With DFT (PBE), we obtain for a (110) film of PdAl (about 9 Å thick, with Ti for the outermost Al) a computed VBM–CBM gap of 0.0 eV.
Calculations on a monoclinic LiSbSe2(010) slab in P2_1/m (film 11.5 angstroms in thickness) with HSE06@PBE yield a computed VBM–CBM gap of 0.9 eV.